We ran DFT-PBE on WMoGeSi3 (P4mm) (remark: doubtful: it includes the strain energy of another functional's geometry) and found that its E_form is -0.29 eV per atom. We ran PBEsol+D3(BJ) on In5GaN6 (P3m1) (remark: doubtful: it includes the strain energy of another functional's geometry) and found that its E_form is -0.12 eV per atom. We ran DFT (LDA) on wurtzite GaAs (P63mc) and found that its E_form is -0.31 eV per atom. When GaAs (F-43m) is measured, the formation enthalpy is -17 kcal/mol (298 K). We ran DFT-PBEsol on Al₃PSb₂ (I4̄m2, no. 119) and found that its E_form is -0.22 eV per atom. We ran PET-OMAD-S (machine-learned potential) on indium aluminum gallium phosphide (In₂AlGaP₄) (P3m1, no. 156) and found that its E_form is -0.31 eV per atom. We ran DFT-PBEsol on Ni3Ag (Cmmm) and found that its E_form is 0.23 eV per atom. When CsTeSeO₆ (Imma, no. 74) is calculated with SevenNet-l3i5 (machine-learned potential), the E_form is -0.93 eV per atom. When GdGaSn₂ intermetallic (I4̄2d, no. 122) is calculated with PBE+U, the E_form is -0.35 eV per atom. When zirconium silicide (ZrSi) (F4̄3m, no. 216) is calculated with vdW-DF-cx, the E_form is 0.48 eV per atom. When ZrSi (phase not stated) is measured, the formation enthalpy is -155 kJ/mol (298 K). We ran MACE-MPA-0 (machine-learned potential) on B₆Sb (R3̄m, no. 166) and found that its E_form is 0.09 eV per atom. When calcium lead titanium oxide (CaPbTi₂O₆) (P4mm, no. 99) is calculated with DFT-r2SCAN, the E_form is -3.00 eV per atom. When W2ZrSi2 (I4/mmm) is calculated with SevenNet-l3i5 (machine-learned potential), the E_form is -0.42 eV per atom. We ran PBE+D3 on Ga₃Al₂N₂Sb₃ (Imm2, no. 44) and found that its E_form is -0.13 eV per atom. We ran SevenNet-0 (machine-learned potential) on barium titanium telluride (BaTiTe₃) (P6₃/mmc, no. 194) and found that its E_form is -1.16 eV per atom. When magnesium zinc tin oxide (MgZnSn₂O₆) (Cm, no. 8) is calculated with DFT-PBE (remark: doubtful: it includes the strain energy of another functional's geometry), the E_form is -1.74 eV per atom. When CuIn intermetallic (R3̄m, no. 166) is calculated with revPBE (remark: doubtful: it includes the strain energy of another functional's geometry), the E_form is 0.19 eV per atom.